DFT results

Crystal  Space group  Case  Method  Remark  Result  experiment
SnSi2Ge3(100) slab  I-4m2  6.1 Å thick hydrogen-passivated film  PET-MAD-S 1.6 (machine-learned potential)  -  surface energy relative to the bulk and H2 molecules 0.363 J/m²  -
rock-salt indium(III) phosphide  -  -  PBEsol  -  density of states within about 0.2 eV of the Fermi level 0.550 states/eV per atom; mean Fermi velocity 7.348 10⁵ m/s  -
ordered Mg0.25Zn0.75O  Amm2  -  SCAN  -  volume 12.3 Å³ per atom  -
w-boron nitride(11-20) slab  -  6.4-Å-thick slab  LDA  -  ionization energy 6.71 eV  -
NbSiC2  P63mc  -  BLYP  -  density of states within about 0.4 eV of the Fermi level 0.419 states/eV per atom  -
O3-lithium cobaltate  -  Ge incorporated on the Co sublattice (Ge_{Co}), 1 out of 7  RPBE  -  net spin moment of the cell 1 μB; largest spin moment on one atom 0.155 μB  -
Re2C  P63/mmc  Fe incorporated on the Re sublattice (Fe_{Re}), 1 out of 16  MACE-MPA-0 (machine-learned potential)  -  substitution energy 0.74 eV  -
cadmium telluride (CdTe)  -  -  PBEsol  -  shear modulus (Hill average) 13.89 GPa; Young's modulus (Hill average) 37.48 GPa; elastic constant C11 52.61 GPa; elastic constant C12 35.93 GPa; elastic constant C44 19.55 GPa; Poisson's ratio (Hill average) 0.349  shear modulus 14.2 GPa, Young's modulus 37.3 GPa, C11 53.3 GPa (cubic, single crystal, 300 K, ultrasonic or resonance frequency), C12 37.4 GPa (zinc blende, 298 K), C44 20.4 GPa (cubic), Poisson's ratio 0.41 (zincblende)
ordered Sn0.5Si0.5O2  P21  neutral O vacancy (V_{O}) (site 3 of 4), 24-site supercell, all Δμ = 0 relative to the elemental phases  PBE  doubtful: it includes the strain energy of another functional's geometry  formation energy 3.18 eV  -
GeBi2Te4  R3m  two-dimensional (2D) nanosheet, 1 monolayer  MS2  doubtful  electron affinity 4.26 eV  -
silicon phosphide (SiP)  C2/m  two-dimensional (2D) nanosheet, 1 monolayer  LDA  -  ionization energy 5.96 eV  -
TiPtSi2  Pmn21  -  optB88-vdW  doubtful: it includes the strain energy of another functional's geometry  formation energy -0.44 eV per atom  -
ordered Si0.5Ge0.1Sn0.4  Cm  -  r2SCAN  -  formation energy 0.13 eV per atom  -
TaRe(100) slab  Cmmm  9.4-Å-thick slab  r2SCAN+SOC  -  work function 3.99 eV  -
BeSnP2  -  slab model of the (110) surface, thickness t ≈ 10 Å (ordered-cell indices), Sb substitution at the outermost P sites  PBEsol  -  mean distance to the nearest neighbour 2.278 Å; height between the outermost atoms 9.060 Å; distance from a replaced site to the nearest atom of the rest of the film 2.376 Å  -
epsilon-indium monoselenide  P-6m2  two-dimensional (2D) nanosheet, 2 monolayers  optB86b-vdW  -  ionization energy 5.79 eV  -